First-principles data

- Sc2B3C (Cmcm): r2SCAN meta-GGA shear modulus of elasticity 139 GPa, modulus of elasticity in tension 331 GPa